Computed values

- rhombohedral MnFePtNi (R3m, #160): LDA (remark: not the ground state; doubtful: it includes the strain energy of another functional's geometry) formation energy 0.17 eV/atom
- Ag2CuAuPd2Sn2 (Pm), 2 + 2 superlattice: MACE-MPA-0 (machine-learned potential) formation energy -0.18 eV/atom
- trigonal HgPbMg2Se4 (P3m1, #156), 2 + 2 superlattice: PET-OMAD-S (machine-learned potential) formation energy -0.70 eV/atom
- trigonal PdNiSTe (P3m1, #156): rSCAN (remark: doubtful: it includes the strain energy of another functional's geometry) formation energy -0.21 eV/atom